rev-vdW-DF2 run on reaction Ru(C2H5)Cp(CO)2* + H* → RuCp(CO)2* + C2H6* on Ru(10-15) precovered with 11.8 H per nm², supercell area of 1.69 nm² finished: breaking Ru-C bond distance at the TS = 2.25 Å, length of the forming C-H bond in the transition state = 1.78 Å, imaginary frequency of the transition state (magnitude, rigid slab) = 220 cm-1, q_Bader(ads) at the TS = -0.50 e, change in forward activation energy on including zero-point energy = 0.05 eV